rev-vdW-DF2 predicts that trigonal TiMnTe4 (P-3m1, no. 164) (P = 1.5 GPa) has a density of states within about 0.2 eV of the Fermi level of 0.630 states/eV per atom, a spin polarisation near the Fermi level of -20.75 % and a largest spin moment on one atom of 2.861 μB.
PBEsol predicts that cubic NiCuTe (F-43m, no. 216) ((001) plane strained biaxially by -2%) has a lowest optical phonon at the zone centre (negative if imaginary) of 115.3 cm⁻¹.
PBEsol predicts that tetragonal Ba3Hf2O7 (I4/mmm, no. 139) has a static dielectric constant of 36.4.
r²SCAN predicts that orthorhombic MgCdSSe (Pmm2, no. 25) ((010) plane strained biaxially by -0.8%) has a lowest optical phonon at the zone centre (negative if imaginary) of 66.19 cm⁻¹, a mean lattice thermal conductivity at 300 K of 9.363 W/(m K) and a mean lattice thermal conductivity at 300 K with a single isotope of each element of 9.724 W/(m K).
r²SCAN gives tetragonal SrAl2Te4 (I422, no. 97) a density of 4.563 g/cm³, a mean distance to the nearest neighbour of 2.763 Å, a lattice constant a of 8.406 Å, a lattice constant c of 6.716 Å and a mean distance from the Sr site to its 8 nearest neighbours of 3.541 Å.
SCAN gives cubic Ba2AlTaO6 (Fm-3m, no. 225) (+1.5% strain along [001], no Poisson relaxation) a computed band gap of 3.97 eV.
AM05 predicts that monoclinic NbP2 (C2/m, no. 12) (+2.4% [010] uniaxial strain) has a volume of 15.7 Å³/atom.
PBEsol predicts that monoclinic ordered Sn0.75Ge0.25Se (Cm, no. 8) has a lowest optical phonon at the zone centre (negative if imaginary) of 19.59 cm⁻¹.